First-principles data

r2SCAN+rVV10 predicts that a parallel bilayer of CdI2-type ZnBr2 on GaSe sliding from AbbA BcA to AbbA CaB stacking (sites lettered from the bottom, anions in capitals, strained to a common lattice) (remark: not checked against measurements; rough, as the fitted sliding curve is poor) has an interlayer sliding barrier from the AbbA BcA stacking of 12.62 meV per unit cell, a sliding barrier per area (out of AbbA BcA stacking) of 1.042 meV/Å² and a barrier to interlayer sliding from the AbbA CaB stacking order of 10.99 meV per unit cell.
r2SCAN+rVV10 predicts that a bilayer of GaSe-type In2SeTe (Se-In-In-Te from the bottom) sliding from AbbA BccB to AbbA CaaC stacking (sites lettered from the bottom, anions in capitals) (remark: not checked against measurements) has a sliding barrier (out of AbbA CaaC stacking) of 18.76 meV per unit cell and a peak interlayer shear stress (out of AbbA BccB stacking) of 306 MPa.